Calculated properties

- monoclinic HfO2 (P21/c), Ca–N defect pair (Ca_Hf–N_O), in its lowest form at each charge: r2SCAN (remark: its two charges lie on unlike sites or axes; not checked against measurements) transition level above valence band (+2/+1) 0.82 eV, pressure coefficient of the transition level's height above the valence band (+2/+1) 5 meV/GPa, pressure coefficient of the transition level's depth below the conduction band (+2/+1) 1 meV/GPa